Simulation summary

Hf0.5Zr0.5O2:Ti (Pca2₁, Ti on 6.25% of cation sites), clamped to the polar phase's (001) plane at +2% biaxial strain, in its own lowest orientation, one quasi-random Hf15Zr15Ti2O64 cell
functional: r2SCAN+rVV10
mean Bader charge of Ti: 2.36 e
mean Bader charge of Hf: 2.73 e
mean Bader charge of Zr: 2.69 e
mean Bader charge of O: -1.34 e